Simulation summary

W substituting for Al at the Σ3 (112)[1-10] symmetric tilt grain boundary in L12 Al3Sc, 0.61 solute atoms per nm²; r2SCAN; minimum W-Al distance 2.62 angstrom; minimum W-Sc distance 3.02 angstrom; Bader charge of the W solute -2.60 e; grain boundary expansion relative to the clean boundary, measured along the boundary normal 0.02 angstrom